Calculated properties

Compound	Space group	Case	Functional	Remark	Result
L12-ordered Fe3Pt(111) surface	-	4.2 Å thick film	PBEsol	-	⟨d_NN⟩ 2.556 angstrom; z_max − z_min of the slab's atomic positions 2.119 angstrom; minimum interatomic distance 2.544 angstrom
In3GaN4	Cm	(010) surface, 5.2 Å film	PBEsol	-	⟨d_NN⟩ 2.000 angstrom; z_max − z_min of the slab's atomic positions 3.741 angstrom; minimum interatomic distance 1.854 angstrom
orthorhombic In4Se3 (tetraindium triselenide)	Pnnm	(100) surface plane, 12.1 Å thick film	LDA	-	⟨d_NN⟩ 2.729 angstrom; z_max − z_min of the slab's atomic positions 12.60 angstrom; minimum interatomic distance 2.600 angstrom
orthorhombic Mo2AsP(010) surface	Pmc21	6.4 Å thick film	PBE	-	⟨d_NN⟩ 2.393 angstrom; z_max − z_min of the slab's atomic positions 5.084 angstrom; minimum interatomic distance 2.344 angstrom
WMo	Cmmm	(010) surface, 8.9 Å film	PBEsol	-	⟨d_NN⟩ 2.662 angstrom; z_max − z_min of the slab's atomic positions 6.535 angstrom; minimum interatomic distance 2.656 angstrom
monoclinic ZrSnSSe3	Cm	2D slab, 1 monolayer	PBE+D3(BJ)	-	⟨d_NN⟩ 2.630 angstrom; vertical distance between the top and bottom atoms 3.542 angstrom; cell parameter a 3.762 angstrom; unit-cell parameter b 13.01 angstrom
trigonal Ga3Al3As2PSb3(10-10) surface	P31m	6.3 Å thick film	PBE	-	⟨d_NN⟩ 2.498 angstrom; z_max − z_min of the slab's atomic positions 4.887 angstrom; minimum interatomic distance 2.422 angstrom
monoclinic PtCuAl2(001) surface	P21	4.8 Å thick film	PBEsol	-	⟨d_NN⟩ 2.460 angstrom; z_max − z_min of the slab's atomic positions 2.972 angstrom; minimum interatomic distance 2.437 angstrom
orthorhombic Ag2CuSn(100) surface	Pmn21	6.9 Å thick film	PBEsol	-	⟨d_NN⟩ 2.784 angstrom; z_max − z_min of the slab's atomic positions 4.981 angstrom; minimum interatomic distance 2.727 angstrom
L11 PtCu(11-20) surface	R-3m	6.8 Å thick film	PBE	-	⟨d_NN⟩ 2.594 angstrom; z_max − z_min of the slab's atomic positions 5.274 angstrom; minimum interatomic distance 2.578 angstrom
TiO2(B)	C2/m	(110) surface, 3.6 Å film	PBE	-	⟨d_NN⟩ 1.820 angstrom; z_max − z_min of the slab's atomic positions 2.937 angstrom; minimum interatomic distance 1.787 angstrom
GeAs (germanium arsenide)	-	2D slab	PBE	-	⟨d_NN⟩ 2.480 angstrom; vertical distance between the top and bottom atoms 5.096 angstrom; cell parameter a 3.819 angstrom; unit-cell parameter b 22.20 angstrom; mean separation ⟨d⟩ between arsenic and its 3 closest neighbors 2.489 angstrom
orthorhombic PtNiSi2(100) surface	Pmn21	3.5 Å thick film	PBEsol	-	⟨d_NN⟩ 2.357 angstrom; z_max − z_min of the slab's atomic positions 2.608 angstrom; minimum interatomic distance 2.356 angstrom
NbMo2	Fmmm	(010) surface, 6.8 Å film	PBEsol	-	⟨d_NN⟩ 2.700 angstrom; z_max − z_min of the slab's atomic positions 4.601 angstrom; minimum interatomic distance 2.667 angstrom
rhombohedral InAlAsSb(11-20) surface	R3m	4.3 Å thick film	PBEsol	-	⟨d_NN⟩ 2.531 angstrom; z_max − z_min of the slab's atomic positions 3.165 angstrom; minimum interatomic distance 2.409 angstrom
MnP-type chromium phosphide(001) surface	-	8.9 Å thick film	PBE	doubtful	⟨d_NN⟩ 2.298 angstrom; z_max − z_min of the slab's atomic positions 8.077 angstrom; minimum interatomic distance 2.274 angstrom
FeBr3	R-3	sheet, 2 layers	rev-vdW-DF2	-	⟨d_NN⟩ 2.531 angstrom; vertical distance between the top and bottom atoms 9.073 angstrom; mean interlayer distance 6.124 angstrom
FeOCl-type zirconium nitride bromide	-	2D slab, 2-layer stack	r2SCAN+D3(BJ)	-	⟨d_NN⟩ 2.347 angstrom; vertical distance between the top and bottom atoms 14.67 angstrom; mean interlayer distance 8.716 angstrom
Pd	Fm-3m	(110) surface, 4.2 Å film	PBE	-	⟨d_NN⟩ 2.680 angstrom; z_max − z_min of the slab's atomic positions 2.644 angstrom; minimum interatomic distance 2.644 angstrom
B2 iron rhodium(110) surface	-	4.3 Å thick film	PBE	-	⟨d_NN⟩ 2.522 angstrom; z_max − z_min of the slab's atomic positions 2.127 angstrom; minimum interatomic distance 2.522 angstrom
tetragonal LiMgAs(100) surface	P4/nmm	9.8 Å thick film	PBEsol	-	⟨d_NN⟩ 2.550 angstrom; z_max − z_min of the slab's atomic positions 8.499 angstrom; minimum interatomic distance 2.448 angstrom
trigonal Mg3P2 (magnesium phosphide)	P-3m1	(11-20) surface plane, 10.3 Å thick film	PBEsol	-	⟨d_NN⟩ 2.553 angstrom; z_max − z_min of the slab's atomic positions 8.475 angstrom; minimum interatomic distance 2.499 angstrom
orthorhombic Si3C2Ge(100) surface	Imm2	8.0 Å thick film	PBEsol	-	⟨d_NN⟩ 1.949 angstrom; z_max − z_min of the slab's atomic positions 7.917 angstrom; minimum interatomic distance 1.802 angstrom
monoclinic LaLuO3 (lanthanum lutetium oxide)	P21/m	(001) surface plane, 13.3 Å thick film	r2SCAN	-	⟨d_NN⟩ 2.229 angstrom; z_max − z_min of the slab's atomic positions 11.92 angstrom; minimum interatomic distance 2.115 angstrom
orthorhombic Sb2Se3 (antimony selenide)	Pnma	2D slab, 3-layer stack	PBE+D3(BJ)	-	⟨d_NN⟩ 2.678 angstrom; vertical distance between the top and bottom atoms 17.06 angstrom; mean interlayer distance 5.916 angstrom
fct CoPt(101) surface	-	13.1 Å thick film	PBE	-	⟨d_NN⟩ 2.586 angstrom; z_max − z_min of the slab's atomic positions 10.93 angstrom; minimum interatomic distance 2.523 angstrom
ScInAlN3	P3m1	(11-20) surface, 6.2 Å film	PBEsol	-	⟨d_NN⟩ 2.013 angstrom; z_max − z_min of the slab's atomic positions 4.888 angstrom; minimum interatomic distance 1.900 angstrom
Cu3Zn	Pmmm	(110) surface, 4.2 Å film	PBEsol	-	⟨d_NN⟩ 2.499 angstrom; z_max − z_min of the slab's atomic positions 2.357 angstrom; minimum interatomic distance 2.479 angstrom
orthorhombic Al2PAs(110) surface	Pmn21	3.4 Å thick film	r2SCAN	-	⟨d_NN⟩ 2.310 angstrom; z_max − z_min of the slab's atomic positions 1.818 angstrom; minimum interatomic distance 2.282 angstrom
tetragonal Pb3Se2Te(110) surface	I4/mmm	12.5 Å thick film	PBEsol	-	⟨d_NN⟩ 2.945 angstrom; z_max − z_min of the slab's atomic positions 9.835 angstrom; minimum interatomic distance 2.863 angstrom
orthorhombic YTlGe(010) surface	Cmcm	10.3 Å thick film	PBE	-	⟨d_NN⟩ 2.950 angstrom; z_max − z_min of the slab's atomic positions 8.236 angstrom; minimum interatomic distance 2.917 angstrom
tetragonal BiCuSeO(100) surface	P4/nmm	7.7 Å thick film	LDA	-	⟨d_NN⟩ 2.248 angstrom; z_max − z_min of the slab's atomic positions 5.904 angstrom; minimum interatomic distance 2.094 angstrom